Calculated properties

Cu2MnFeS4 (space group Cm) by DFT-r2SCAN => magnetic moment 0.00 Bohr magnetons per atom